How well do first-principles methods describe double perovskite Cs2NaScBr6 (Fm-3m)?

Lattice constant a
- calculated, DFT-HSE06: 11.19 Å
- calculated, DFT-r2SCAN: 11.1 Å
- expt.: 11.07 Å (elpasolite (cubic K2NaAlF6 type), powder X-ray diffraction)